Calculated properties

A Zn atom (bonded to 4 O; 3.71 Å from the defect) at interstitial H (charge +1; as a hydroxyl; nearest metals In at 2.6 Å, In at 2.6 Å, Ga at 2.6 Å, Ga at 2.7 Å and In at 3.0 Å) in a-In–Ga–Zn–O with cation ratio In:Ga:Zn = 3:2:1 was studied in r²SCAN (remark: not checked against measurements; a learned potential made the glass; without the cell's charged background, about 0.2 eV higher per unit of positive charge; with the core hole its sign may differ), where its Zn 1s XPS binding energy shift (initial-state approximation) referenced to the mean of all Zn sites in the defect-free film equals 0.34 eV and its initial-state contribution to the Zn 1s binding energy shift, referenced to the same atom with no defect present equals 0.05 eV.

an extra Cl atom in amorphous W36Si14N50 (in one cell, at the most stable site, with nearby atoms Si 2.12, W 2.53, W 3.14 Å away) was studied in r²SCAN (remark: a most stable site has a host atom moved to another place, and a lower one may have been missed; a learned potential made the glass), where its Bader charge on Cl equals -0.74 e, its approx. partial volume V_Cl equals 13.3 Å3 and its Δr_max over all host atoms (found for W) equals 3.49 Å.

a single Co adatom on Ru(0001) with Cu in a quarter of its top layer was studied in r2SCAN+rVV10 (remark: not checked against measurements; the slab's magnetism may be an artefact; the added element's arrangement is assumed), where its adatom migration barrier for hopping in the most favourable direction equals 0.412 eV.

an extra F atom in amorphous WN (in one cell, at the highest saddle of the easiest endless path, with nearby atoms W 1.99, W 2.13, W 2.14, N 2.26, N 2.27 Å away, without zero-point energy) was studied in PBEsol on rescaled r2SCAN geometries (remark: not checked against measurements; a cell of the glass isn't fully settled; the settled glass's own saddles weren't calculated, which makes the barrier unsure; a most stable site has a host atom moved to another place, and a lower one may have been missed; for H in metallic glasses such barriers are mostly above the measured ones; a learned potential made the glass), where its diffusivity activation energy (E_a) equals 2.57 eV.

Zn_3 on bare Ge(100)-p(2×2) featuring buckled surface dimers, no passivation (lowest heaped or upright form) was studied in r2SCAN+rVV10, where its shortest Zn-Zn distance in the cluster equals 2.52 Å, its shortest distance to a surface Ge atom equals 2.47 Å, its q_B(cluster) equals 0.54 e, its Hirshfeld-partitioned net spin moment on the supported cluster equals 0.0 Bohr magnetons and its metal–support adhesion energy of the whole cluster, with the free cluster held in its adsorbed shape (positive if bound) equals 3.42 eV.

Within r2SCAN ΔSCF, the V_As-Zn_Ga associate in zinc blende GaAs (charge +2, atom: Ga with 3 As at 2.39 to 2.40 Å, 3.0 Å from the defect) (remark: such values missed their lab check, which had only other elements; one k-point can split like atoms by about 0.3 eV; less sure, as charge may have moved towards the hole) is found to have a Ga 2p BE shift vs. pristine crystal of 1.01 eV and a core-hole screening component of the gallium 2p XPS chemical shift vs. the defect-free crystal of -0.04 eV.

Within r2SCAN+rVV10, the band of the symmetric N-H stretch of weakly hydrogen-bonded NH2 bonded to Si (2 modes per cell) at the reacting site after the step N-H* + HfI4 → N-HfI3* + HI on β-Si3N4(0001) covered with NH2 (6.0 nm⁻²) and NH (6.0 nm⁻²) (1.5 nm² cell) (remark: the product may have lower forms) is found to have an average length of the stretching bonds of 1.013 Å, a bond-parallel Cartesian force constant k_∥ between the two bonded atoms of 40.6 eV/Å² and a d(H···I/N) of 2.54 Å.

the gas-phase abstraction Co(EtCp)2 + OH → Co(cyclo[C(CH2CH2)CHCHCHCH])(EtCp) + H2O was studied in ωB97M-V//ωB97X-D3(BJ), where its Eckart tunneling correction factor for the highest transition state at 100 °C equals 1, its Eckart tunneling correction factor for the highest transition state at 200 °C equals 1, its Eckart tunneling correction factor for the highest transition state at 300 °C equals 1 and its Eckart tunneling correction factor for the highest transition state at 400 °C equals 1.

one Xe atom on free-standing monolayer h-BN with a 16-atom hole (four rings, fused as in pyrene) whose 10 rim atoms each carry one H (the relaxed defect's two sides differ, and one is called the upper, at the transition state for passing through) was studied in HSE06-D3(BJ) on r2SCAN+rVV10 geometries, where its calculated Γ-point band gap (122-atom sheet supercell) equals 5.77 eV.

One impact of a neutral 25 eV Ar atom on α-cristobalite SiO2 (101) with 4.9 Q3 silanols per nm² (incident along the normal, aimed at a point 0.1 Å from the highest Si atom, on a line that passes 0.87 Å from O at the top and 1.68 Å from H 0.1 Å above the top, slab at 0 K, depths below the host's highest atom, negative above it) was studied in r2SCAN molecular dynamics (remark: the total energy wasn't well conserved; one trajectory, not a mean), where its potential energy gain after 297.5 fs equals 5.35 eV.

Within HISS, H_O (one H on an O site) in amorphous In-Sn-Zn oxide with In:Sn:Zn = 3:1:2 (mean over sites) (remark: a learned potential made the glass; not checked against measurements) is found to have a vacancy-filling energy per H relative to H2 gas, with charge 0 empty and +1 filled and the Fermi energy at the conduction-band minimum (negative if favorable) of -0.53 eV.

Within harmonic transition-state theory on RPBE//rev-vdW-DF2, the reaction N2H4* → NH2NH* + H* on Mo(110) precovered with 5.3 Cl per nm² (1.12 nm² cell) (remark: the layer rearranges into a higher form than its reference, and a lower one may exist; any barrier to entering the layer is left out) is found to have a log10 of the unblocked reaction probability per gas-surface encounter at 300 °C (no blocking by the layer) of -5.7.

Within PBEsol on rescaled r2SCAN geometries, a free-standing 2.93 nm thick (010) film of TiSi2 in Cmcm (21 atomic layers, both faces Si-terminated and cut 1.99 Å above the next Ti layer) is found to have an electronic density of states at the Fermi energy, N(E_F) of 0.364 states/(eV atom).

An O atom (of a hydroxyl; neighbours Ga at 1.84 Å (which has 4 O), Ga at 1.88 Å (4 O); H at 0.996 Å; 1.0 Å from the defect) at interstitial H (charge -1; as a hydroxyl; nearest metals Ga at 2.4 Å, Ga at 2.5 Å, Zn at 2.8 Å, Ga at 2.8 Å and Zn at 3.3 Å) in amorphous Ga-Zn oxide (Ga:Zn = 1:2) was studied in r2SCAN ΔSCF (remark: a learned potential made the glass; it may ionize in a larger cell; metals trap two of the electrons, and in HSE06 such forms are almost never as stable as charge +1; includes a lasting rearrangement of the glass; without the cell's charged background, about 0.2 eV higher per unit of positive charge), where its O 1s binding energy relative to the average for oxygen in the defect-free film equals 1.87 eV.

Hf in P6_3/mmc, no. 194 (in shear on (0001) along [2-1-10], other stresses relaxed) was studied in RPBE, where its shear component of the Cauchy stress at an imposed shear strain of 19.2% equals 5.78 GPa and its shear component of the Cauchy stress at an imposed shear strain of 21% equals 5.46 GPa.

Within HISS, a near-interface Si vacancy in SiO2/Si0.75Ge0.25(001) with the Si0.75Ge0.25 strained to match Si (5.0 Å into the Si0.75Ge0.25 from interface 1, at a site bonded to 1 Ge + 3 Si) (remark: one site in one model; shallow levels aren't counted) is found to have a preferred charge state in the p-type limit (Fermi level at the Si0.75Ge0.25 VBM) of 1 e and a q(E_F = E_CBM), Si0.75Ge0.25 of -2 e.

Mg on Sc's site next to Zr on Sc's site in cubic Sc2O3 in Ia-3 (charge 0, on the Sc site with 6 O at 2.12 Å and the Sc site with 6 O at 2.08 to 2.16 Å, atom: Mg with 6 O at 2.09 to 2.17 Å, part of the defect) was studied in PBEsol ΔSCF on r2SCAN geometries (remark: such values missed their lab check, which had only other elements; the frozen core may make Mg's shifts 10 to 20% too large), where its Mg 2p binding energy minus that of magnesium substituting for scandium in charge state -1 equals 0.30 eV.

the gas-phase ligand exchange ReCl5 + BH3 → ReHCl4 + BH2Cl was studied in ωB97M-V//ωB97X-D3(BJ) (ωB97X-V for some structures) (remark: not checked against measurements; strong spin-orbit coupling is left out), where its enthalpy change from the isolated reactants to the transition state of step 2 of 2 on the S = 1 surface at 298 K equals -44.4 kJ/mol.

An In atom (bonded to 5 O and 1 H; to 6 O without the defect; 2.06 Å from the defect) at an O vacancy holding two H (charge 0; as two H on metals; the missing O was bonded to 2 In and 1 Ga; nearest metals Ga at 1.7 Å, In at 2.2 Å, In at 2.2 Å, In at 3.6 Å and Ga at 3.7 Å) in amorphous oxide of In and Ga in the atomic ratio 1:1 was studied in r²SCAN (remark: such values missed their lab check, which had only other elements; a learned potential made the glass; the sign means little, as η is near 1), where its quadrupole coupling constant C_Q of ¹¹⁵In equals -293 MHz and its η_Q equals 0.98.

Within LAK on r2SCAN geometries, a Ga atom (bonded to 5 O; 3.77 Å from the defect) at an O vacancy with one H 3.6 Å away (charge -1; as H on metal; the missing O was bonded to 1 In and 2 Ga; the metals nearest to the vacant site are In at 1.5 Å, Ga at 1.7 Å, In at 2.5 Å, Ga at 3.0 Å and Ga at 3.3 Å) in amorphous oxide of In and Ga in the atomic ratio 1:2 (remark: such values missed their lab check; a learned potential made the glass; metals trap two of the electrons, and in HSE06 such forms are almost never as stable as charge +1) is found to have a quadrupole interaction constant C_Q of the ⁷¹Ga nucleus of -23.4 MHz.

Within r2SCAN+rVV10, Zr adatom on a free-standing 1T-HfS2 monolayer containing a single top-layer S vacancy (where it lands from below) is found to have a Bader charge of Zr of 1.17 e, an atomic moment of zirconium by Hirshfeld analysis of 0.00 Bohr magnetons, a N↑ − N↓ of 0.0 Bohr magnetons, a nearest-neighbour Zr–S distance of 2.43 Å and a nearest-neighbour Zr–Hf distance of 3.06 Å.

Within r²SCAN, an In atom (bonded to 6 O; to 7 O without the defect; 3.52 Å from the defect) at interstitial H (charge -1; as H on metal; nearest metals Zn at 1.7 Å, Zn at 1.7 Å, In at 3.2 Å, In at 3.2 Å and Zn at 3.5 Å) in a-In–Ga–Zn–O with cation ratio In:Ga:Zn = 2:1:2 (remark: not checked against measurements; a learned potential made the glass; usually not the lowest form at this charge; without the cell's charged background, about 0.2 eV higher per unit of positive charge; with the core hole its sign may differ) is found to have an In 1s XPS binding energy shift (initial-state approximation) referenced to the mean of all In sites in the defect-free film of 0.05 eV and an initial-state contribution to the In 1s binding energy shift, referenced to the same atom with no defect present of 0.11 eV.

Na on Ni's site in amorphous Ni60Nb40 (mean over sites) was studied in r²SCAN (remark: not checked against measurements; a learned potential made the glass; only 2 sites gave a value), where its E_sub with μ_Na and μ_Ni set to the bulk elements equals 3.24 eV.

Within PBEsol on r2SCAN+rVV10 geometries, (001)-oriented polar orthorhombic HfO2 (space group Pca2_1) between short-circuited (111)-oriented palladium electrodes (8 cation planes thick, fcc Pd strained to fit the film, abrupt single-domain model, polarization counted from cubic fluorite) (remark: the same calculation in HSE06 missed its lab check; the electrode is strained by up to 5.3%; an electrode reconstructed) is found to have an electron injection barrier at the electrode from which the polarization points away of 2.36 eV, an electron barrier height for polarization directed toward the interface of 3.07 eV, a φ_Bp at the interface where P points from the electrode into the film of 2.05 eV and a Φ_p (P pointing toward the interface) of 1.35 eV.